Simulation summary

formula, system, method, remark, result
"zinc- and zirconium-codoped wurtzite AlN, with 8.33% and 8.33% of cation sites occupied, respectively", "(0001) film, ε_xx = ε_yy = -1%, single SQS cell (Al40Zn4Zr4N48), lowest unconstrained switching pathway found, 48 f.u. switched", LDA, not checked against measurements, switching barrier 88.8 meV per formula unit
c-In2O3, "lanthanum-on-indium substitution, C2 site of the In sublattice, net charge +2, ignoring scattering by free electrons and holes", HSE06 (partly with r2SCAN force constants) + T-matrix and Boltzmann transport, the same calculation in r2SCAN missed its lab check on dopants that give free carriers; the defect's scattering is probably a little low, threshold defect concentration (lowering the lattice thermal conductivity at 300 K by 10%) 1.6e+19 cm⁻³; threshold defect concentration (lowering the lattice thermal conductivity at 300 K by 50%) 2.8e+20 cm⁻³